When O adsorbed on monolayer Rh on Re/Pt(111) is calculated with PET-MAD (a learned potential), the adsorption energy of atomic oxygen at 1/4 monolayer coverage is -2.68 eV, the energy of adsorption of additional oxygen from 1/4 up to 1/2 monolayer coverage is -2.14 eV, the adsorption energy of oxygen on increasing the coverage from 1/2 to 1 ML is -1.19 eV and the surface-normal vibrational wavenumber of O at 1/4 ML is 427 cm^-1.
When chemisorbed oxygen on W(110) with +2% lattice strain is calculated with HSE06 (VASP), the adsorption energy of atomic oxygen at 1/4 monolayer coverage is -4.21 eV, the energy of adsorption of additional oxygen from 1/4 up to 1/2 monolayer coverage is -4.15 eV and the work function change at 1/4 ML is -0.02 eV.
When O_ads on Hf(0001) covered with one monolayer of Zr is calculated with the mean of r2SCAN and BEEF-vdW, the adsorption energy of atomic oxygen at 1/4 monolayer coverage is -5.89 eV, the energy of adsorption of additional oxygen from 1/4 up to 1/2 monolayer coverage is -5.74 eV, the adsorption energy of oxygen on increasing the coverage from 1/2 to 1 ML is -5.07 eV, the work function change at 1/4 ML is -0.20 eV, the surface-normal vibrational wavenumber of O at 1/4 ML is 426 cm^-1 and the energy change ΔE for reversing the order of the top two layers beneath an oxygen adlayer is -0.053 eV atom⁻¹.
When an O adlayer on a monolayer Pt film atop Ir on Ru(0001) under an imposed strain of +6% is calculated with PET-MAD (a learned potential), the adsorption energy of atomic oxygen at 1/4 monolayer coverage is -2.17 eV, the energy of adsorption of additional oxygen from 1/4 up to 1/2 monolayer coverage is -1.59 eV, the adsorption energy of oxygen on increasing the coverage from 1/2 to 1 ML is -0.62 eV and the surface-normal vibrational wavenumber of O at 1/4 ML is 413 cm^-1.
We ran BEEF-vdW (Quantum ESPRESSO) on oxygen on Pt(111) and found that its adsorption energy of atomic oxygen at 1/4 monolayer coverage is -1.04 eV, its energy of adsorption of additional oxygen from 1/4 up to 1/2 monolayer coverage is -0.523 eV, its adsorption energy of oxygen on increasing the coverage from 1/2 to 1 ML is 0.495 eV, its work function change at 1/4 ML is 0.23 eV and its surface-normal vibrational wavenumber of O at 1/4 ML is 428 cm^-1.
We ran r2SCAN (VASP) on O_ads on Ag(111) covered with one monolayer of Ti and found that its adsorption energy of atomic oxygen at 1/4 monolayer coverage is -6.49 eV, its work function change at 1/4 ML is 0.033 eV and its surface-normal vibrational wavenumber of O at 1/4 ML is 423 cm^-1.
When oxygen on Fe(110) at +2% strain is calculated with r2SCAN (VASP), the adsorption energy of atomic oxygen at 1/4 monolayer coverage is -3.62 eV, the energy of adsorption of additional oxygen from 1/4 up to 1/2 monolayer coverage is -2.57 eV, the adsorption energy of oxygen on increasing the coverage from 1/2 to 1 ML is -1.49 eV, the work function change at 1/4 ML is 0.37 eV and the surface-normal vibrational wavenumber of O at 1/4 ML is 480 cm^-1.
We ran PET-MAD (a learned potential) on an O adlayer on a monolayer Ni film atop Tc on Ru(0001) under an imposed strain of -2.5% and found that its adsorption energy of atomic oxygen at 1/4 monolayer coverage is -3.53 eV, its energy of adsorption of additional oxygen from 1/4 up to 1/2 monolayer coverage is -2.78 eV, its adsorption energy of oxygen on increasing the coverage from 1/2 to 1 ML is -1.60 eV and its surface-normal vibrational wavenumber of O at 1/4 ML is 453 cm^-1.